Relaxed structures from a DFT study of Zn substituting for Ti at the (131) twin boundary in C54 TiSi2

They can include metastable forms and reference structures, such as a clean host or a free molecule. Learned potentials proposed many of the starting structures, and made any amorphous part.

A bicrystal and its third vector (Si96Ti47Zn), relaxed in r2SCAN:
144
Lattice="6.2637 7.4844 -0.0066 -3.5063 7.4844 -0.0007 -0.0165 -0.0103 27.5149" pbc="T T T"
Ti 1.404 2.967 0.414
Si 0.341 5.36 0.409
Si -0.9 8.068 0.449
Si 3.983 8.064 0.445
Ti 2.783 10.45 0.41
Si 1.719 12.841 0.4
Si 0.209 0.78 0.93
Si 1.587 8.264 0.932
Ti -2.139 5.876 0.965
Ti 2.746 5.874 0.967
Si -1.054 3.399 1.127
Si 0.326 10.879 1.122
Ti 0.253 6.977 2.636
Ti 5.135 6.972 2.62
Si 1.451 4.507 2.739
Si -0.921 9.437 2.675
Si 3.963 9.431 2.66
Si 2.83 11.986 2.725
Ti 0.148 2.38 3.244
Si -0.999 4.833 3.234
Si 3.886 4.831 3.235
Ti 1.528 9.862 3.239
Si -2.197 7.372 3.301
Si 2.69 7.371 3.303
Si 2.8 13.473 4.95
Ti 2.603 3.523 5.002
Si 1.425 6.003 4.976
Si 0.272 8.526 5.024
Si 5.157 8.517 5.006
Ti 3.98 10.998 4.985
Ti -1.022 6.387 5.544
Ti 3.866 6.383 5.549
Si 2.709 8.85 5.512
Si -2.174 8.858 5.505
Si 0.16 3.907 5.575
Si 1.542 11.388 5.572
Si -1.121 2.497 7.2
Ti -3.449 7.496 7.236
Si 0.266 9.995 7.231
Si -2.288 5.018 7.274
Si 2.603 5.057 7.317
Ti 1.433 7.527 7.289
Si 0.151 5.394 7.809
Ti 2.702 10.376 7.843
Si 1.529 12.864 7.811
Ti 1.323 2.914 7.856
Si -1.021 7.928 7.889
Si 3.881 7.899 7.879
Si -0.059 1.553 9.43
Si -2.3 6.413 9.378
Ti -1.126 4.031 9.533
Si 2.603 6.537 9.564
Si 1.426 9.043 9.603
Ti 0.263 11.536 9.562
Si -0.988 9.4 10.04
Si 1.325 4.44 10.138
Si 3.85 9.391 10.112
Ti 0.129 6.91 10.183
Ti 5.047 6.894 10.21
Si 2.701 11.905 10.171
Zn -2.328 7.888 11.492
Si 0.016 3.208 11.821
Si 1.409 10.559 11.847
Ti 2.654 8.069 11.923
Si -1.122 5.577 12.026
Si 3.733 5.582 12.016
Si 0.137 8.527 12.31
Si 5.203 8.553 12.343
Ti 2.446 3.402 12.44
Si 1.334 5.819 12.368
Ti 3.856 10.891 12.415
Si 2.678 13.23 12.378
Si 0.963 2.023 14.09
Si 2.371 9.556 14.149
Ti -0.052 4.512 14.174
Si -1.243 6.897 14.239
Si 3.588 6.889 14.222
Ti 1.307 11.963 14.181
Si 2.492 14.157 14.715
Si 1.152 6.649 14.791
Ti -0.025 9.08 14.789
Ti 4.837 9.06 14.784
Si 2.39 4.052 14.915
Si 3.772 11.507 14.901
Si -1.231 5.518 16.421
Ti -2.416 7.973 16.378
Ti 2.469 7.971 16.434
Si -0.095 2.962 16.493
Si 3.636 5.503 16.456
Si 1.279 10.444 16.526
Ti 1.194 5.079 17.048
Si -1.167 10.112 17.01
Si 3.727 10.113 17.015
Ti 2.58 12.58 16.999
Si 0.03 7.568 17.098
Si 4.918 7.575 17.088
Si -0.075 1.476 18.752
Ti -1.25 3.951 18.773
Si -2.429 6.433 18.79
Si 2.455 6.428 18.81
Si 1.301 8.958 18.757
Ti 0.119 11.427 18.778
Si 0.016 6.095 19.312
Si 4.906 6.088 19.292
Ti -1.14 8.567 19.331
Ti 3.749 8.565 19.328
Si 1.185 3.559 19.365
Si 2.569 11.052 19.353
Si 2.465 4.966 21.005
Ti 6.173 7.438 21.049
Si 3.846 12.453 20.999
Ti 1.289 7.438 21.067
Si 0.128 9.91 21.088
Si 5.014 9.91 21.083
Si 1.197 2.081 21.593
Ti 0.025 4.565 21.632
Si 2.574 9.567 21.589
Ti 1.406 12.051 21.622
Si -1.153 7.046 21.665
Si 3.734 7.045 21.657
Ti 2.467 3.436 23.322
Si 1.317 5.924 23.348
Si 0.12 8.44 23.325
Si 5.004 8.442 23.32
Ti 3.846 10.926 23.313
Si 2.695 13.411 23.346
Si 3.768 5.566 23.85
Si 0.02 3.05 23.921
Si -1.118 5.569 23.857
Ti -2.317 8.065 23.944
Ti 2.569 8.062 23.944
Si 1.402 10.534 23.911
Si 1.292 4.355 25.627
Si 2.671 11.839 25.623
Ti 0.073 6.89 25.709
Ti 4.958 6.889 25.704
Si -1.03 9.351 25.759
Si 3.855 9.351 25.756
Si -2.381 6.413 25.981
Si 2.505 6.413 25.98
Si 0.003 1.666 26.095
Si 1.382 9.149 26.087
Ti -1.133 4.041 26.176
Ti 0.247 11.525 26.169
